Calculated properties

Formula, Space group, Theory, Remark, Result
ternary skutterudite Rh2Ge3S3, -, "a photodiode's simulation (drift-diffusion, with HSE06's gap and AMSET on r2SCAN's bands)", -, saturation current density 3587.7 A/cm²
Li2ZnSiSe4, No. 82, "a photodiode's simulation (drift-diffusion, with HSE06's gap and AMSET on r2SCAN's bands)", "for evenly absorbed light, since the calculation absorbs none", saturation current density 5398.6 A/cm²
Na2InAlTe4, No. 82, "a photodiode's simulation (drift-diffusion, with HSE06's gap and AMSET on r2SCAN's bands)", -, saturation current density 729.1 A/cm²; quantum efficiency at 213 nm 100 %
Na3LiTh2S6, No. 12, "a photodiode's simulation (drift-diffusion, with HSE06's gap and AMSET on r2SCAN's bands)", -, saturation current density 309.6 A/cm²; quantum efficiency at 213 nm 100 %